Computed values

Calculations on the reaction N-H* + Ti(OiPr)4 → N-Ti(OiPr)3* + iPrOH (first ligand exchange) on NH₂/H-terminated AlN(101̄0) (one NH₂ per surface Al, one H per surface N) (lateral cell size 0.93 nm²) with r2SCAN+rVV10 (remark: crowded by its periodic images; charges from the smooth valence density) yield a Bader charge QB (reacting H, TS) of 0.56 e, a Bader charge QB (reacting Ti, TS) of 2.25 e and a Bader charge QB (reacting O, TS) of -1.24 e.

With r2SCAN+rVV10, we obtain for the etch step *NH2 + *NH → *N + NH3(g) (NH3 forming from NH2 and a neighbouring NH; once the site has reacted with 3 HCl) on bare cubic TaN(100), distorted (1.54 nm² cell) (remark: its electronic state is in doubt; other bonds change too; the ideal slab's distortion is peculiar to this cell; the reference surface relaxed to a lower form; the saddle covers only a later part of the step) a TS Bader partial charge on the reacting H atom of 0.49 e.

Calculations on the etch step *NH2 + *NH → *N + NH3(g) (NH3 forming from NH2 and a neighbouring NH; once the site has reacted with 3 HBr) on bare ZrN(100) (1.36 nm² cell) with r2SCAN+rVV10 (remark: its electronic state is in doubt) yield a TS Bader partial charge on the reacting H atom of 0.45 e.

With r2SCAN+rVV10, we obtain for the reaction O-H* + Ta(NMe2)5 → O-Ta(NMe2)4* + HNMe2 (first ligand exchange) on monoclinic HfO₂(1̄11) surface, hydroxylated to 2.3 terminal OH nm⁻² and 2.3 bridging OH nm⁻², with 2.3 H₂O nm⁻² (lateral cell area of 1.31 nm²) a QTAIM (Bader) charge of the reacting H atom at the transition state of 0.60 e, a QTAIM (Bader) charge of the reacting Ta atom at the transition state of 2.73 e and a QTAIM (Bader) charge of the reacting N atom at the transition state of -1.22 e.